Simulation summary

[HSE06+D3(BJ)] rhombohedral Hf3S2SeTe3 (space group R3), -1% biaxial strain in the (0001) plane: N(E) within ~0.2 eV of EF = 0.081 states/eV per atom, E_strained − E_unstrained = 2.028 meV/atom, avg. in-plane stress (+ = tension) = -1.218 GPa
[rVV10] orthorhombic AgHS (space group Aem2): lowest q = 0 optical phonon frequency ν_opt (minus sign if imaginary) = 49.09 cm-1